Computed values

formula  symmetry  theory  result
Ca1 Cu1 Sc1 Se1 Te2  Cmcm, No. 63  r²SCAN shifted to the HSE06 gap  refractive index in the long-wavelength limit 3.07; ε_∞ 9.41; real refractive index (589 nm) 3.60; double refraction at long wavelengths 0.123; birefringence value (Δn) at λ = 589 nm 0.127; direct optical absorption onset E_onset at 1 μm⁻¹ 1.45 eV
F6 Hg1 K1 Rb2  P1̄, No. 2  r²SCAN shifted to the HSE06 gap  refractive index in the long-wavelength limit 1.57; ε_∞ 2.47; real refractive index (589 nm) 1.58; double refraction at long wavelengths 0.161; birefringence value (Δn) at λ = 589 nm 0.197; direct optical absorption onset E_onset at 1 μm⁻¹ 1.72 eV
Bi3 S6 Sm1  P2₁/m, No. 11  r²SCAN+rVV10 shifted to the HSE06 gap  refractive index in the long-wavelength limit 3.11; ε_∞ 9.68; real refractive index (589 nm) 3.59; double refraction at long wavelengths 0.048; birefringence value (Δn) at λ = 589 nm 0.103; direct optical absorption onset E_onset at 1 μm⁻¹ 2.16 eV
CsLiPbS2  C2/m  r²SCAN+rVV10 shifted to the HSE06 gap  refractive index in the long-wavelength limit 2.21; ε_∞ 4.87; real refractive index (589 nm) 2.36; double refraction at long wavelengths 0.042; birefringence value (Δn) at λ = 589 nm 0.077; direct optical absorption onset E_onset at 1 μm⁻¹ 2.69 eV
La4 O12 Zr3  P1̄, No. 2  r²SCAN shifted to the HSE06 gap  refractive index in the long-wavelength limit 2.01; ε_∞ 4.06; real refractive index (589 nm) 2.05; double refraction at long wavelengths 0.044; birefringence value (Δn) at λ = 589 nm 0.048; Abbe number (ν_d) 39
F6 K1 Rb5  C2/m, No. 12  r²SCAN shifted to the HSE06 gap  refractive index in the long-wavelength limit 1.43; ε_∞ 2.04; real refractive index (589 nm) 1.43; double refraction at long wavelengths 0.000; birefringence value (Δn) at λ = 589 nm 0.000; Abbe number (ν_d) 94
Bi2 Mg1 O6 Ti1  P4mm, No. 99  r²SCAN shifted to the HSE06 gap + spin-orbit coupling  refractive index in the long-wavelength limit 2.41; ε_∞ 5.80; real refractive index (589 nm) 2.56; double refraction at long wavelengths 0.205; birefringence value (Δn) at λ = 589 nm 0.283; direct optical absorption onset E_onset at 1 μm⁻¹ 2.96 eV
As2 O6 Sr1  P3̄1m, No. 162  r²SCAN shifted to the HSE06 gap  refractive index in the long-wavelength limit 1.79; ε_∞ 3.21; real refractive index (589 nm) 1.81; double refraction at long wavelengths 0.039; birefringence value (Δn) at λ = 589 nm 0.042; Abbe number (ν_d) 56
Ac2 Ho1 Rb3 Te6  C2/m, No. 12  r²SCAN+rVV10 shifted to the HSE06 gap  refractive index in the long-wavelength limit 2.36; ε_∞ 5.58; real refractive index (589 nm) 2.59; double refraction at long wavelengths 0.124; birefringence value (Δn) at λ = 589 nm 0.201; direct optical absorption onset E_onset at 1 μm⁻¹ 2.87 eV
RbLiSnCl4  P21/m  r²SCAN+rVV10 shifted to the HSE06 gap  refractive index in the long-wavelength limit 1.83; ε_∞ 3.35; real refractive index (589 nm) 1.88; double refraction at long wavelengths 0.046; birefringence value (Δn) at λ = 589 nm 0.047; Abbe number (ν_d) 23
Na2 S4 Sn1 Te1  I4̄, No. 82  r²SCAN+rVV10 shifted to the HSE06 gap  refractive index in the long-wavelength limit 2.58; ε_∞ 6.68; real refractive index (589 nm) 2.87; double refraction at long wavelengths 0.512; birefringence value (Δn) at λ = 589 nm 0.697; direct optical absorption onset E_onset at 1 μm⁻¹ 2.66 eV
Nb2 O9 Sr3 Zn1  P3̄m1, No. 164  r²SCAN shifted to the HSE06 gap  refractive index in the long-wavelength limit 2.07; ε_∞ 4.28; real refractive index (589 nm) 2.12; double refraction at long wavelengths 0.020; birefringence value (Δn) at λ = 589 nm 0.022; Abbe number (ν_d) 30
Ca3 Fe2 Ga2 O10  Pc, No. 7  r²SCAN+U shifted to the HSE06 gap  refractive index in the long-wavelength limit 2.40; ε_∞ 5.76; real refractive index (589 nm) 2.98; double refraction at long wavelengths 0.206; birefringence value (Δn) at λ = 589 nm 0.611; direct optical absorption onset E_onset at 1 μm⁻¹ 1.79 eV
Cl6 Cu1 Ir1 Rb2  P3̄m1, No. 164  r²SCAN+rVV10 shifted to the HSE06 gap  refractive index in the long-wavelength limit 1.89; ε_∞ 3.56; real refractive index (589 nm) 1.96; double refraction at long wavelengths 0.106; birefringence value (Δn) at λ = 589 nm 0.176; direct optical absorption onset E_onset at 1 μm⁻¹ 2.72 eV
Ce1 Cs3 F9 K2  P3̄m1, No. 164  r²SCAN shifted to the HSE06 gap  refractive index in the long-wavelength limit 1.47; ε_∞ 2.15; real refractive index (589 nm) 1.48; double refraction at long wavelengths 0.014; birefringence value (Δn) at λ = 589 nm 0.015; Abbe number (ν_d) 57
Hg2PO3F  Ibam  r²SCAN shifted to the HSE06 gap  refractive index in the long-wavelength limit 1.91; ε_∞ 3.64; real refractive index (589 nm) 1.98; double refraction at long wavelengths 0.304; birefringence value (Δn) at λ = 589 nm 0.382; direct optical absorption onset E_onset at 1 μm⁻¹ 3.64 eV